[HSE03] monoclinic ordered AlAs0.25Sb0.75 (Cm), (010) surface, film thickness 4.3 Å: electron affinity = 3.63 eV
[PBE+D3] SiO2, (001) thin film, t ≈ 9 Å, outermost O atoms replaced with S: electron affinity = 4.24 eV
[B3LYP] trigonal In3Al3P3Sb2As (P31m), (10-10) surface, film thickness 18.9 Å: electron affinity = 3.50 eV
[MS2] VAsBr (P3m1), sheet, 1 layer (remark: doubtful): electron affinity = 4.54 eV
[r2SCAN] rhombohedral ordered Hg0.5Zn0.5Te (R3m), (11-20) surface, film thickness 6.7 Å: electron affinity = 3.90 eV
[PBEsol] GeSi3 (Cmcm), (110) surface, 19.0 Å film, hydrogen-capped: electron affinity = 3.94 eV
[LDA] Zn3S2Se (Cc), (010) surface, 17.2 Å film: electron affinity = 3.99 eV
[revPBE+D3(BJ)] trigonal ordered InSe0.5S0.5 (P3m1), freestanding sheet, 3L (remark: doubtful): electron affinity = 4.59 eV
[HSE06] orthorhombic ordered InP0.5As0.5 (Pmn2_1), (100) surface, film thickness 8.6 Å: electron affinity = 3.83 eV
[r2SCAN] wurtzite SiC, (10-10) surface, H-passivated thin film, t = 8.0 Å: electron affinity = 1.78 eV
[WC] monoclinic ordered Sb2Se1.5Te1.5 (C2/m), (010) surface, film thickness 4.2 Å: electron affinity = 3.54 eV
[PBE0@PBE] AlN (Fm-3m), (110) surface, 5.7 Å film: electron affinity = 3.17 eV; vs experimental value: AlN (P63mc): electron affinity 1.9 eV